First-principles data

1. alpha-CdSO4 [Pmn21], -1.5% uniaxial strain along [001]: PBE energy relative to the unstrained structure 0.725 meV/atom, uniaxial stress (tension positive) -0.860 GPa
2. orthorhombic Au3InO2 [Pmma], +2.25% [001] uniaxial strain, lateral dimensions fixed: SCAN computed band gap Eg 0.0 eV